Computed values

r2SCAN+rVV10 predicts that the etch step (*Ge)2(*GeH)SiF + HF(g) → (*Ge)2SiF2 + *GeH2 (HF breaking the Si-Ge dimer bond; Ge in place of three of the site's Si neighbours) on Si(100)-(2×1), with one H on each dimer atom (1.18 nm² cell) has a Si-F separation at the saddle point (bond formed in the reaction) of 2.05 angstrom, a Ge-H separation at the saddle point (bond formed in the reaction) of 2.07 angstrom, a F-H separation at the saddle point (bond broken in the reaction) of 1.00 angstrom, a Si-Ge separation at the saddle point (bond broken in the reaction) of 2.96 angstrom and an ω_imag at the TS, lower bound on its absolute value of 273 cm-1. r2SCAN+rVV10 gives the etch step (*O)3SiCl + HF(g) → (*O)3SiF + HCl(g) (HF replacing Cl) on α-cristobalite SiO2(101) at a single-silanol coverage of 4.9 groups/nm² (simulation box with 1.63 nm² in-plane area) a Si-F distance at the transition state (a bond that the reaction forms) of 1.93 Å, a Cl-H distance at the transition state (a bond that the reaction forms) of 1.67 Å, a scissile F–H bond length in the transition structure of 1.05 angstrom, a scissile Si–Cl bond length in the transition structure of 2.38 angstrom and a lower bound on the wavenumber of the unstable (imaginary) mode at the TS of 247 cm-1.